Calculated properties

GaN, P–Ca complex (P(N)–Ca(Ga)), net spin 0 μB at charge +3 and 1 μB at charge +2, in a metastable form at charge +2 by r²SCAN (remark: it has rearranged away from the named sites; one charge is never the lowest (negative U); the same atoms are lower as another defect; one vibration describes it poorly; such barriers missed their lab check, and real ones can be far lower) -> ΔEb for hole capture, q = +2 (classical, from potential energy curves along the configuration coordinate) 1.00 eV
bixbyite In2O3 (Ia-3), Ti on In's site next to a vacancy of In, on the In site with 6 O neighbours at a mean 2.18 Å and the In site with 6 O neighbours at a mean 2.19 Å, net spin 1 μB at charge +1 and 0 μB at charge 0 by HISS (remark: one charge is never the lowest (negative U); such barriers missed their lab check, and real ones can be far lower) -> classical activation energy for electron capture at charge +1, from the CC diagram 0.03 eV, ΔEb for e⁻ capture (Marcus), initial charge state +1 0.03 eV
ordered Hf0.5Zr0.5O2 (Pc, no. 7), La substitutional on Zr (La(Zr)), net spin 1 μB at charge 0 and 0 μB at charge -1 by DD-r2SCAN (remark: the same atoms are lower as another defect; such barriers missed their lab check, and real ones can be far lower) -> classical activation energy for electron capture at charge 0, from the CC diagram 1.59 eV
MgO (Fm-3m), vacancy of O, net spin 0 μB at charge +2 and 1 μB at charge +1 by HSE (remark: such barriers missed their lab check, and real ones can be far lower) -> classical activation energy for electron capture at charge +2, from the CC diagram 1.55 eV, ΔEb for e⁻ capture (Marcus), initial charge state +2 1.52 eV, ΔEb for hole capture, q = +1 (classical, from potential energy curves along the configuration coordinate) 0.41 eV, Marcus activation energy for hole capture by the defect in charge state +1 0.36 eV
monoclinic HfO2 (P21/c, no. 14), Ti–Mg complex (Ti(Hf)–Mg(Hf)), net spin 0 μB at charge 0 and 1 μB at charge -1, in a metastable form at charge -1 by r²SCAN (remark: one charge is never the lowest (negative U); the carrier moves to other atoms on the way, and a lower barrier may exist; one vibration describes it poorly; such barriers missed their lab check, and real ones can be far lower) -> classical activation energy for electron capture at charge 0, from the CC diagram 0.19 eV
GaSb, Cu substitutional on Ga (Cu(Ga)), net spin 1 μB at charge -1 and 0 μB at charge -2 by HISS (remark: depends on the cell's size; from an extrapolated curve; such barriers missed their lab check, and real ones can be far lower) -> classical activation energy for electron capture at charge -1, from the CC diagram 1.50 eV, ΔEb for hole capture, q = -2 (classical, from potential energy curves along the configuration coordinate) 0.37 eV
GaAs, H–O complex (H(i)–O(As)), net spin 1 μB at charge +1 and 0 μB at charge 0, in a metastable form at charge 0 by r²SCAN (remark: one charge is never the lowest (negative U); it has rearranged away from the named sites; one vibration describes it poorly; such barriers missed their lab check, and real ones can be far lower) -> classical activation energy for electron capture at charge +1, from the CC diagram 0.09 eV
β-Si3N4, C–Al complex (C(Si)–Al(Si)), net spin 1 μB at charge -2 and 0 μB at charge -3 by HSE (remark: the pair isn't bound at some charges; from an extrapolated curve; such barriers missed their lab check, and real ones can be far lower) -> ΔEb for hole capture, q = -3 (classical, from potential energy curves along the configuration coordinate) 2.33 eV